First-principles data

| crystal | symmetry | system | method | result |
|---|---|---|---|---|
| Mo₃B₂ | P4/mbm | - | SOGGA | heat of formation -0.47 eV per atom |
| In₄PdNi₃ | Im3̄m | - | HSE06 hybrid DFT | heat of formation -0.31 eV per atom |
| NbBiBa₂O₆ | C2/m | +0.8% uniaxial deformation along [001] | GGA-PBEsol | lowest q = 0 optical phonon frequency ν_opt (minus sign if imaginary) 63.81 cm^-1; relative permittivity εr (electronic contribution, averaged over directions) 6.072; long-wavelength index of refraction (isotropic average) 2.464 |
| Na2GeBr2Cl2 | Cmmm | - | PET-OMat-S (machine-learned potential) | incompressibility 16 GPa |